Computed values

α-cristobalite SiO2(101) with 4.9 single silanols per nm², reaction O-AlEt2* + N2H4 → O-AlEt(NHNH2)* + C2H6 (co-reactant's ligand exchange; following O-H* + AlEt3 → O-AlEt2* + C2H6; the grafted Al is bonded to one O and one OH of the surface), 1.63 nm² cell by r2SCAN+rVV10 (remark: charges from the smooth valence density) → Bader charge on the reacting O atom in the transition state -1.50 e, Bader charge on the reacting Al atom in the transition state 2.38 e, Bader charge on the reacting C atom in the transition state -0.56 e, Bader charge on the reacting N atom in the transition state -1.06 e